Computed values

a free-standing (010) film of 6 cation layers cut from monoclinic (P21/c) HfO2, 1×2 cell, bare | r2SCAN+rVV10 (remark: not checked against measurements) | spacing between cation layers 1 and 2 (counted from the surface, mean of both faces): 2.380 Å | spacing between cation layers 2 and 3 (counted from the surface, mean of both faces): 2.642 Å | spacing between cation layers 3 and 4 (counted from the surface, mean of both faces): 2.571 Å